DFT results

Q: What does PBEsol give for CrRh (space group R-3m) (remark: not the ground state; doubtful)?
A: The mean density of states in a window of roughly ±0.2 eV centred on E_F is 1.198 states/eV per atom, the ⟨v_F⟩ is 4.071 10⁵ m/s, the G_VRH is 147.4 GPa, the aggregate Young's modulus Y (VRH) is 377.7 GPa, the relative energy E_rel (reference: Pmma structure) is 138.2 meV atom⁻¹ and the ν_VRH is 0.281.

Q: What does PBEsol give for RbCrVCl6 (space group P-31c)?
A: The highest spin magnetic moment among all atomic sites is 2.923 Bohr magnetons.

Task: estimate the HSE06 result for Sr2HfSe4 (space group I4/mmm) (lattice parameters set to Ba2HfSe4 values).
Answer: computed minimum direct band gap 1.424 eV

Task: estimate the AM05 result for K2Cu (space group P6/mmm).
Answer: mean density of states in a window of roughly ±0.2 eV centred on E_F 0.355 states/eV per atom, ⟨v_F⟩ 6.897 10⁵ m/s, second-order elastic constant C11 17.08 GPa, second-order elastic constant C12 18.37 GPa, second-order elastic constant C13 2.60 GPa and second-order elastic constant C33 27.75 GPa